Computed values

[DFT (r2SCAN)] Pt diffusion along the coincidence interface of Cu(111) with Ta-terminated WC-type TaN(0001), 4:3 lattice match, 30° rotation, strains of -0.6% and -0.6% in TaN (remark: this method missed its lab check; an idealized interface; may depend on the cell's width): migration barrier of the pair of substitutional Pt and a vacancy on Cu sites (along [-101]) = 0.89 eV, migration barrier of the pair of substitutional Pt and a vacancy on Cu sites (along [1-21]) = 0.89 eV